HfO2 in the centrosymmetric orthorhombic Pbcn structure with aluminum substituting for 6.25% of the cations and hydrogen for 3.12% of the anions, cell and ions relaxed to zero stress, single Hf30Al2O62H2 SQS cell / r²SCAN+rVV10 / mean Bader charge of Al 2.58 e / mean Bader charge of Hf 2.73 e / mean Bader charge of O -1.38 e / mean Bader charge of H -0.66 e